Computed values

| crystal | case | method | remark | defect density threshold for 10% suppression of κph at T = 300 K [cm⁻³] | defect density threshold for 50% suppression of κph at T = 300 K [cm⁻³] |
|---|---|---|---|---|---|
| 4H-SiC | In atom occupying a Si lattice site (In_Si), 4H, hex. Si site, net charge -1, excl. free-carrier scattering, orientation avg. | r²SCAN + T-matrix and Boltzmann transport | this method missed its lab check on dopants that give free carriers; the defect's scattering is probably a little low | 1.3e+18 | 4.8e+19 |